crystal	symmetry	system	functional	remark	electron effective mass [electron masses]
hafnium titanium sulfide HfTiS$_{4}$	Pc	-	r²SCAN	-	0.95
scandium indium oxide ScInO$_{3}$	R3c	-	LAK	-	0.40
Bi$_{2}$Sb$_{2}$S$_{3}$TeSe$_{2}$	Pm	-	r²SCAN+rVV10	-	0.17
WMo$_{3}$Te$_{4}$SSe$_{3}$	Pm	-	r²SCAN+rVV10	doubtful	0.86
lanthanum scandium oxide La$_{3}$ScO$_{6}$	R3	-	GGA-PBE	-	0.79
Sc3InGaN5	Cm	-	r²SCAN	-	0.70
lead selenide	-	free-standing 2D crystal	r²SCAN	-	0.14
GaS	P63mc	-	PBE+D3(BJ)	-	0.49
In4TeSeS2	Cm, No. 8	2D form, 1-layer-thick film	PBE+D3(BJ)	-	0.21
Ba$_{2}$SrSi$_{6}$N$_{2}$O$_{12}$	P3	-	GGA-PBEsol	-	0.47
Zr3Si3N8	C2	-	GGA-PBE	-	0.72
indium gallium nitride InGaN$_{2}$	Pmc2$_{1}$	-	GLLB-SC	-	0.12
cadmium palladium oxide CdPdO$_{2}$	Pmna	-	LDA	-	0.53
GaSe	C2/m	sheet, 2 layers	LDA	-	0.28
Ca$_{3}$CdC$_{4}$O$_{12}$	P$\bar{1}$	-	mBJ	doubtful	2.22
BaCaSr$_{2}$Zr$_{4}$O$_{12}$	Imm2	-	BLYP	-	0.78
AlIn2GaTeSe3	Cm	-	LDA	-	0.10
Mg$_{6}$As$_{3}$P	R$\bar{3}$m	-	GGA-PBE	-	0.10
zircon-type ZrSiO$_{4}$	-	-	GGA-PBE	-	2.78
lithium bismuthate	R$\bar{3}$	-	r²SCAN	-	0.39
Mo$_{2}$S$_{3}$Se	P2$_{1}$/m	free-standing 2D crystal, 1-layer slab	LDA	-	0.53
magnesium zinc cadmium telluride Mg$_{3}$ZnCd$_{2}$Te$_{6}$	P31m	-	GGA-PBE	-	0.11
zinc cadmium arsenide Zn$_{3}$CdAs$_{8}$	C222	-	GGA-PBEsol	doubtful: the gap is so narrow that the bands may be inverted	0.18
PbSnO$_{2}$Cl$_{2}$	Pc	-	rev-vdW-DF2	-	0.87
WSeTe	P6$_{3}$mc	free-standing 2D crystal, 1-layer slab	r²SCAN+D3(BJ)	-	0.36
GeSb$_{2}$SeTe$_{3}$	R3m	free-standing 2D crystal, 1-layer slab	rev-vdW-DF2	-	0.10
bismuth tellurochloride	P6$_{3}$mc	free-standing 2D crystal, 2-layer slab	PBE+D3(BJ)	-	0.18
zirconium tin sulfide ZrSnS$_{4}$	Imma	-	r²SCAN	-	0.27
SnGeSi$_{2}$O$_{8}$	Immm	-	GGA-PBE	-	0.31
Li$_{4}$SrCaNb$_{4}$O$_{14}$	Amm2	-	GGA-PBEsol	-	0.55
In4Se3S	C2/m	sheet, 2 layers	revPBE+D3	-	0.19
indium aluminum gallium selenide In$_{3}$AlGa$_{2}$Se$_{6}$	Cm	-	PBEsol+D3(BJ)	doubtful: it relaxed to a cell whose proportions differ from the given one's by over 8%	0.23